DFT results

alpha-quartz silica, O-site vacancy complexed with a H interstitial, charge 0, spin 1/2, about C1 symmetry, nucleus: O with 2 Si at 1.61 to 1.62 Å, 1.62 Å from the atom with the most spin | PBEsol on HSE06 geometries (remark: this charge is never the stable one) | Fermi contact hyperfine coupling a_iso of ¹⁷O -64.4 MHz | oxygen-17 anisotropic hyperfine constant b, defined by A∥ = a + 2b -12.6 MHz | oxygen-17 quadrupole coupling constant (QCC) -4.72 MHz | atomic spin population (Voronoi partitioning) 0.083 electrons
HfO2 (hafnium oxide) (Pca21), H interstitial complexed with an O interstitial, charge 0, spin 1/2, about C1 symmetry, nucleus: O with 2 O at 2.05 to 2.29 Å and 3 Hf at 2.08 to 2.22 Å, part of the defect and with the most spin | r2SCAN on HSE06 geometries (remark: this charge is never the stable one; the electron may be partly the host's own; in a test radical the isotropic part was over 25% off the all-electron value) | Fermi contact hyperfine coupling a_iso of ¹⁷O -82.9 MHz | oxygen-17 anisotropic hyperfine constant b, defined by A∥ = a + 2b -86.8 MHz
sapphire (alumina), Al-site Mg complexed with an O-site vacancy, charge 0, spin 1/2, about C1 symmetry, nucleus: O with 4 Al at 1.87 to 1.98 Å, 3.26 Å from the atom with the most spin | r2SCAN on HSE06 geometries (remark: in a test radical the isotropic part was over 25% off the all-electron value) | Fermi contact hyperfine coupling a_iso of ¹⁷O -33.5 MHz | oxygen-17 anisotropic hyperfine constant b, defined by A∥ = a + 2b -6.02 MHz
InGaZnO4 (IGZO) (P2/m), Ga-on-Zn antisite complexed with a Zn-on-Ga antisite, Ga and Zn ordered in rows, charge +1, spin 1/2, about C1 symmetry, nucleus: O with 1 Zn at 1.97 Å and 3 In at 2.17 to 2.19 Å, 2.92 Å from the atom with the most spin | PBEsol on HSE06 geometries | Fermi contact hyperfine coupling a_iso of ¹⁷O -3.54 MHz | oxygen-17 anisotropic hyperfine constant b, defined by A∥ = a + 2b -5.82 MHz | oxygen-17 quadrupole coupling constant (QCC) -0.73 MHz | atomic spin population (Voronoi partitioning) 0.035 electrons
beta-gallium oxide, Ga-site Zn, charge +1, spin 1, on the Ga site with 4 O at a mean 1.84 Å, about Cs symmetry, nucleus: O with 2 Ga at 1.91 to 2.04 Å and 1 Zn at 2.01 Å, with the most spin, mean of 2 alike | r2SCAN on HSE06 geometries (remark: in a test radical the isotropic part was over 25% off the all-electron value) | Fermi contact hyperfine coupling a_iso of ¹⁷O -49.0 MHz | oxygen-17 anisotropic hyperfine constant b, defined by A∥ = a + 2b -49.2 MHz
baddeleyite (zirconia), H interstitial complexed with a H interstitial, charge +1, spin 1/2, about C1 symmetry, nucleus: O with 4 Zr at 2.14 to 2.29 Å, 2.14 Å from the atom with the most spin | PBEsol on HSE06 geometries (remark: this charge is never the stable one) | Fermi contact hyperfine coupling a_iso of ¹⁷O 1.92 MHz | oxygen-17 anisotropic hyperfine constant b, defined by A∥ = a + 2b -5.19 MHz | oxygen-17 quadrupole coupling constant (QCC) -0.39 MHz | atomic spin population (Voronoi partitioning) 0.061 electrons
HfZrO4 (HZO) (Pc), Hf-site Ti, polar orthorhombic phase, Hf and Zr in alternate (001) planes, charge -1, spin 1/2, about C1 symmetry, nucleus: O with 2 Zr at 2.11 to 2.22 Å, 1 Ti at 2.14 Å and 1 Hf at 2.23 Å, 2.14 Å from the atom with the most spin | PBEsol on HSE06 geometries | Fermi contact hyperfine coupling a_iso of ¹⁷O 2.47 MHz | oxygen-17 anisotropic hyperfine constant b, defined by A∥ = a + 2b -1.22 MHz | oxygen-17 quadrupole coupling constant (QCC) -1.45 MHz | atomic spin population (Voronoi partitioning) 0.006 electrons
MgO (magnesium oxide), H interstitial complexed with a H interstitial, charge -1, spin 1/2, about D2h symmetry, nucleus: O with 6 Mg at 2.05 to 2.19 Å and 1 H at 2.21 Å, 2.21 Å from the atom with the most spin, mean of 4 alike | HSE06 (remark: this charge is never the stable one) | Fermi contact hyperfine coupling a_iso of ¹⁷O -52.9 MHz | oxygen-17 anisotropic hyperfine constant b, defined by A∥ = a + 2b -7.53 MHz | oxygen-17 quadrupole coupling constant (QCC) 0.62 MHz | η 0.17 | atomic spin population (Voronoi partitioning) 0.046 electrons | integrated s spin density inside the atomic PAW sphere 0.006 electrons
rutile titanium dioxide, Ti-site Fe, charge 0, spin 2, about D2h symmetry, nucleus: O with 2 Ti at 1.88 to 1.89 Å and 1 Fe at 2.05 Å, 2.05 Å from the atom with the most spin, mean of 2 alike | DD-PBE0 on HSE06 geometries | Fermi contact hyperfine coupling a_iso of ¹⁷O -17.0 MHz | oxygen-17 anisotropic hyperfine constant b, defined by A∥ = a + 2b -2.57 MHz | oxygen-17 quadrupole coupling constant (QCC) -2.23 MHz | atomic spin population (Voronoi partitioning) 0.078 electrons
bixbyite indium oxide (Ia-3), In-site Y, charge +1, spin 1/2, on the In site with 6 O at a mean 2.19 Å, about C2 symmetry, nucleus: O with 4 In at 2.11 to 2.25 Å, 2.9 Å from the atom with the most spin, mean of 2 alike | PBEsol on HSE06 geometries | Fermi contact hyperfine coupling a_iso of ¹⁷O 0.20 MHz | oxygen-17 anisotropic hyperfine constant b, defined by A∥ = a + 2b -6.59 MHz | oxygen-17 quadrupole coupling constant (QCC) -1.99 MHz | atomic spin population (Voronoi partitioning) 0.040 electrons
ZnO (zinc oxide), Zn-site vacancy, charge -1, spin 1/2, about Cs symmetry, nucleus: O with 3 Zn at 2.00 to 2.01 Å, with the most spin | HSE06 | Fermi contact hyperfine coupling a_iso of ¹⁷O -55.5 MHz | oxygen-17 anisotropic hyperfine constant b, defined by A∥ = a + 2b -125 MHz | oxygen-17 quadrupole coupling constant (QCC) -13.0 MHz | η 0.00 | atomic spin population (Voronoi partitioning) 0.850 electrons | integrated s spin density inside the atomic PAW sphere 0.013 electrons
Si2N2O (Cmc21), vacancy of O next to a vacancy of O, charge +1, spin 1/2, about Cs symmetry, nucleus: O with 2 Si at 1.63 to 1.64 Å, 3.68 Å from the atom with the most spin, mean of 2 alike | DD-PBE0 on HSE06 geometries (remark: this charge is never the stable one) | Fermi contact hyperfine coupling a_iso of ¹⁷O -3.06 MHz | oxygen-17 anisotropic hyperfine constant b, defined by A∥ = a + 2b -0.41 MHz | oxygen-17 quadrupole coupling constant (QCC) -5.78 MHz | atomic spin population (Voronoi partitioning) 0.002 electrons